First-principles data

r²SCAN predicts that Mn2B2H [No. 141] has a formation energy per atom of -0.15 eV atom⁻¹.

r²SCAN gives LiNb6C5O2 [No. 166] a V/N of 11.0 Å³ per atom.